Within HSE06, CsAu2Sb (R-3m) is found to have a theoretical electronic band gap of 1.8 eV. Within r²SCAN, MnRuH<sub>3</sub> (R-3c) is found to have a maximum local moment m<sub>max</sub> of 3.78 μ_B, a magnetisation μ<sub>0M</sub> of 0.00 T, an abs(P(E<sub>F</sub>)) of 0.0 % and an energy gain of the FM state over the most stable alternative spin configuration of -148.9 meV per magnetic atom. Within r2SCAN+rVV10, BiPtBr (F-43m) is found to have a total magnetic moment per atom of 0.0 μ_B/atom. SrAu2Cd2 (I4/mmm) was studied in r²SCAN, where its crystallographic density D<sub>x</sub> equals 9.65 g/cm3, its E<sub>compound</sub> − E<sub>competing</sub> phases equals -50 meV atom⁻¹, its crystal binding energy relative to isolated atoms equals 2.71 eV atom⁻¹ and its DOS at the Fermi level equals 0.43 per eV per atom. MnFeIrO<sub>6</sub> (P-31c) was studied in r²SCAN, where its crystallographic density D<sub>x</sub> equals 7.52 g/cm3, its E<sub>compound</sub> − E<sub>competing</sub> phases equals 120 meV atom⁻¹, its crystal binding energy relative to isolated atoms equals 4.90 eV atom⁻¹ and its DOS at the Fermi level equals 0.21 per eV per atom. Within r²SCAN, Ba<sub>5</sub>Ga<sub>5</sub>Pb (P-6m2) is found to have a cell volume per atom of 31 Å³ per atom. Within r2SCAN+rVV10, MnGa<sub>2</sub>Se<sub>4</sub> (I-4) is found to have a crystallographic density D<sub>x</sub> of 4.92 g/cm3, an E<sub>compound</sub> − E<sub>competing</sub> phases of -9 meV atom⁻¹ and a crystal binding energy relative to isolated atoms of 3.68 eV atom⁻¹. Within r²SCAN, scheelite-type EuAsO<sub>4</sub> is found to have a formation energy per atom of -2.3 eV atom⁻¹. Within r2SCAN+rVV10, RbNbCl<sub>3</sub> (P6<sub>3</sub>/mmc) is found to have a cell volume per atom of 26 Å³ per atom. Within HSE06, Hg<sub>3</sub>SeS<sub>2</sub> (C2) is found to have a theoretical electronic band gap of 1.8 eV. HfBr<sub>2</sub>Cl (Amm2) was studied in HSEsol, where its theoretical electronic band gap equals 0.9 eV. Within r²SCAN, FeVMoO<sub>7</sub> (R3) is found to have a total magnetic moment per atom of 0.0 μ_B/atom. NiMn(AsO<sub>4</sub>)F (C2/c) was studied in r2SCAN+U, where its total magnetic moment per atom equals 0.0 μ_B/atom. Fe<sub>2</sub>SiO<sub>4</sub>F (P-1) was studied in r2SCAN+U, where its cell volume per atom equals 12 Å³ per atom. Within r2SCAN+U, BaNi3O6 (C2/m) is found to have a crystallographic density D<sub>x</sub> of 5.22 g/cm3 and an E<sub>compound</sub> − E<sub>competing</sub> phases of 32 meV atom⁻¹. SrGaO(BO<sub>3</sub>) (P-6) was studied in r²SCAN, where its formation energy per atom equals -2.7 eV atom⁻¹.